First-principles data

monoclinic K3ScBr6 in C2/m
functional: r²SCAN+D3(BJ)-ATM
calculated Eg^dir: 3.742 eV

monoclinic Hf2ZrSe5S in Cm
functional: r2SCAN meta-GGA
remark: doubtful
static dielectric constant κ: 37

orthorhombic SnPb3C2Ge2 in Pmm2
functional: DFT-LDA
calculated energy gap: 0.0 eV

rhombohedral Hf2NiSn3 in R-3m
functional: DFT (PBEsol)
bulk modulus K: 114 GPa

monoclinic Cu2ZrSTe2 in C2/m
functional: AM05
remark: doubtful: it includes the strain energy of another functional's geometry
formation energy: -0.6 eV atom⁻¹

SrCuFeB2 in I-4m2
functional: SevenNet-l3i5 (machine-learned potential)
bulk modulus K: 89 GPa

trigonal BaNaMg2In2 in P-3m1
functional: PET-OMat-S (machine-learned potential)
lowest Γ-point phonon frequency excluding acoustic modes (imaginary reported as negative): 54.10 cm-1

monoclinic K2AcSbTe4 in P2/m
functional: PET-OMat-S (machine-learned potential)
remark: without LO-TO splitting
ω_max(Γ): 135 cm-1

orthorhombic TiMo3Si2 in Fmm2
functional: HSE06 hybrid DFT
calculated energy gap: 0.0 eV

tetragonal Ga2S5 in I4/m
functional: DFT (PBEsol)
formation energy: -0.4 eV atom⁻¹

tetragonal Sc2TiZnN in P4/mmm
functional: N12
mean atomic volume: 15 Å3/atom

cubic AuNi7 in Fm-3m
functional: HSE06 hybrid DFT
remark: doubtful
G_VRH: 114.6 GPa
E_Hill: 276.9 GPa
elastic constant C11: 212.6 GPa
elastic constant C12: 130.9 GPa
elastic constant C44: 221.3 GPa
Hill-averaged Poisson ratio: 0.208

rhombohedral RbScTe2 in R-3m, +0.5% uniaxial strain along [1-100]
functional: DFT (PBEsol)
lowest Γ-point phonon frequency excluding acoustic modes (imaginary reported as negative): 67.39 cm-1

P2Se5 in Fdd2
functional: DFT (PBEsol)
formation energy: 0.0 eV atom⁻¹

cubic Tl2NaIrF6 in Fm-3m
functional: DFT (PBEsol)
calculated energy gap: 1.5 eV

MgCdZn2Te4 in P-42m
functional: DFT (PBEsol)
remark: doubtful
average high-frequency dielectric constant: 8.043

monoclinic Lu6P3TeSe2 in C2/m
functional: PET-MAD-S 1.6 (machine-learned potential)
lowest Γ-point phonon frequency excluding acoustic modes (imaginary reported as negative): 69.10 cm-1

CdHg2Se3 in P3m1
functional: r2SCAN meta-GGA
remark: doubtful: two programs disagree under PBEsol
mean phonon thermal conductivity κph at a temperature of 300 K: 0.832 W m⁻¹ K⁻¹
basal-plane (⊥ c) lattice thermal conductivity at T = 300 K: 0.866 W m⁻¹ K⁻¹
phonon thermal conductivity along the c-axis at 300 K: 0.765 W m⁻¹ K⁻¹
average lattice thermal conductivity of the isotopically pure crystal at 300 K: 0.834 W m⁻¹ K⁻¹

rhombohedral MgRh5 in R32, at 6 GPa
functional: DFT (PBEsol)
lowest Γ-point phonon frequency excluding acoustic modes (imaginary reported as negative): 125.5 cm-1

SnS2 in Pa-3
functional: r2SCAN meta-GGA
mean atomic volume: 26 Å3/atom

tetragonal Ti3Zn2Ga in P4/mmm
functional: PET-OMat-S (machine-learned potential)
bulk modulus K: 107 GPa

tetragonal NaMg4SbBi2 in P4/mmm
functional: DFT-LDA
formation energy: -0.3 eV atom⁻¹

rhombohedral Ca2PdPt3 in R-3m
functional: PET-OMat-S (machine-learned potential)
G_VRH: 48.81 GPa
E_Hill: 128.6 GPa
Γ-point frequency of the computational cell's topmost phonon branch: 226.5 cm-1
Hill-averaged Poisson ratio: 0.317
polycrystalline longitudinal sound velocity: 4.040 km/s
polycrystalline transverse sound velocity: 2.090 km/s

Sn2Ge2S3Se in Cm, +1% biaxial strain in the (001) plane
functional: r2SCAN meta-GGA
remark: doubtful: it relaxed to a cell whose proportions differ from the given one's by over 8%
lowest Γ-point phonon frequency excluding acoustic modes (imaginary reported as negative): 55.51 cm-1